Computed values

crystal & symmetry & system & functional & surface formation energy [J m⁻²] \\
\hline
Co4 Hf1 Si4 Zr1 & #12 & (010) facet, 7.4 Å slab & MACE-MPA-0 (machine-learned potential) & 2.37 \\